Calculated properties

At the rev-vdW-DF2 level, ScSbSe2Te (space group No. 160) shows an electron effective mass of 0.75 m_e. At the r2SCAN+D3(BJ) level, Li4AlGa3C4 (space group P-43m) shows an electron effective mass of 0.34 m_e.